{"compound": "Co3Ni(0001) surface", "space_group": "P63/mmc, #194", "system": "t_film = 7.9 Å", "method": "DFT (PBEsol)", "workfunction [eV]": 5.20}
{"compound": "Ba3Pd2Ge4", "system": "(110) thin film, approximately 8 Å thick, indexed in the ordered unit cell, with Pt on the outermost Pd sites", "method": "DFT (PBEsol)", "workfunction [eV]": 3.21}
{"compound": "Au4In(100) surface", "space_group": "I4/m, #87", "system": "t_film = 9.9 Å", "method": "TM", "workfunction [eV]": 4.64}
{"compound": "H2V2O5(100) surface", "space_group": "C2/m, #12", "system": "t_film = 11.9 Å", "method": "r2SCAN+D3(BJ)", "workfunction [eV]": 5.40}
{"compound": "Au2Cu3", "system": "(001) thin film, ~15 Å thick", "method": "DFT-LDA", "workfunction [eV]": 5.09}
{"compound": "Hf2Nb3C2N3(100) surface", "space_group": "C2/m, #12", "system": "t_film = 9.2 Å", "method": "optB88-vdW", "workfunction [eV]": 4.72}
{"compound": "Sc3AgAl3Ge2(10-10) surface", "space_group": "P-62m, #189", "system": "t_film = 11.7 Å", "method": "HSE06 hybrid DFT", "workfunction [eV]": 3.27}
{"compound": "NbMo3(110) surface", "space_group": "Fm-3m, #225", "system": "t_film = 8.9 Å", "method": "HSE06 hybrid DFT", "workfunction [eV]": 4.55}
{"compound": "Y2Rh2Zn", "space_group": "C2/c", "system": "(010) surface, 5.3 Å film", "method": "HSE06 hybrid DFT", "workfunction [eV]": 3.13}
{"compound": "TaMo3S4Se4", "space_group": "Pm, #6", "system": "isolated sheet, 1 monolayer", "method": "DFT-LDA", "remark": "doubtful", "workfunction [eV]": 5.67}
{"compound": "Cd5HgO6(010) surface", "space_group": "C2/m, #12", "system": "t_film = 15.0 Å", "method": "DFT-LDA", "workfunction [eV]": 5.25}
{"compound": "Y6As5Bi(010) surface", "space_group": "C2/m, #12", "system": "t_film = 12.4 Å", "method": "optB88-vdW", "workfunction [eV]": 3.87}
{"compound": "MgYAu2Zn2(11-20) surface", "space_group": "P-3m1, #164", "system": "t_film = 8.9 Å", "method": "DFT (PBEsol)", "workfunction [eV]": 4.21}
{"compound": "TiPtNiZn", "space_group": "I-4m2", "system": "(100) surface, 7.6 Å film", "method": "rMS-RPBEl", "workfunction [eV]": 4.33}
{"compound": "Co4PdNi", "space_group": "Amm2", "system": "(110) surface, 5.4 Å film", "method": "AM05", "workfunction [eV]": 4.30}
{"compound": "Zr4GaSi", "system": "(101) thin film, film thickness ~8 Å, plane indexed on the ordered lattice", "method": "DFT (PBEsol)", "workfunction [eV]": 3.56}
{"compound": "Au4Ag3Sn2(110) surface", "space_group": "C2/m, #12", "system": "t_film = 7.7 Å", "method": "r2SCAN meta-GGA", "workfunction [eV]": 4.54}
{"compound": "Ca4Ir(001) surface", "space_group": "I41/amd, #141", "system": "t_film = 8.1 Å", "method": "vdW-DF3-opt2", "workfunction [eV]": 2.93}
{"compound": "RuIr2Co2", "system": "(0001) thin film, approximately 10 Å thick, indexed in the ordered unit cell, with Cu on the outermost Ir sites", "method": "optB86b-vdW", "workfunction [eV]": 4.69}
{"compound": "CaSn2Bi2", "space_group": "R-3m", "system": "(10-11) surface, 3.9 Å film", "method": "SOGGA", "workfunction [eV]": 4.22}
{"compound": "NbWB(100) surface", "space_group": "Cmcm, #63", "system": "t_film = 6.5 Å", "method": "DFT (PBEsol)", "workfunction [eV]": 4.27}
{"compound": "La3Zn2(101) surface", "space_group": "I4/mmm, #139", "system": "t_film = 3.7 Å", "method": "HISS", "workfunction [eV]": 2.77}
{"compound": "Ag2GaAl4", "space_group": "R-3m", "system": "(11-20) surface, 7.5 Å film", "method": "r2SCAN meta-GGA", "workfunction [eV]": 4.30}
{"compound": "VGa2Al8(001) surface", "space_group": "P-1, #2", "system": "t_film = 20.8 Å", "method": "MS-B86bl", "workfunction [eV]": 4.20}